Crystal	Space group	System	Theory	Remark	Result
Sc2O3	R-3c	neutral O vacancy, 40-atom cell	PBEsol	-	mean outward relaxation of the nearest neighbours around the defect 0.032 Å; maximum atomic displacement in the host lattice 0.042 Å
ordered K0.8Na0.2Cl	C2/m	(100) slab, 12.8 Å film	PBE+D3(BJ)	-	electron affinity 1.1 eV
Ba2CaNBi	P4/mmm	-	PBEsol	-	formation energy per atom -0.8 eV atom⁻¹
Ba2ZrSnO6	Fm-3m	Sn_Zr×, 40-atom cell, from the pure elements	PBE	-	formation energy E_f 5.8 eV
La3Sn	Pm-3m	(111) slab, 8.7 Å film	PBE	-	mean nearest-neighbour distance 3.417 Å; height difference between the highest and lowest nuclei in the film 5.814 Å; shortest interatomic distance 3.349 Å
AgCuAl3	P3m1	(11-20) slab, 4.3 Å film	PBE	-	electron work function 4.4 eV
Ru2CoNiAl4	Cmmm	Ir_Ru, 25% Ir	LDA	-	mean density of states in a window of roughly ±0.4 eV centred on EF 0.437 states/eV per atom
ordered Cs0.5Rb0.5F	R-3m	-	PBE	-	calculated Eg^dir 5.525 eV
yttrium nickel borocarbide	I4/mmm	(100) slab, 7.0 Å film	r2SCAN	-	mean density of states in a window of roughly ±0.2 eV centred on EF 0.432 states/eV per atom
TlAlPAs	P3m1	(11-20) slab, 8.2 Å film	PBEsol	-	E_vac − E_VBM 5.2 eV
vaesite (nickel disulfide)	-	(001) slab, 5.5 Å film	LDA	doubtful	mean density of states in a window of roughly ±0.2 eV centred on EF 0.474 states/eV per atom
cinnabar (mercury sulfide)	P3_221	(10-10) slab, 4.8 Å film	PBEsol	doubtful: a label or description may not fit the structure that was computed	electron affinity 4.6 eV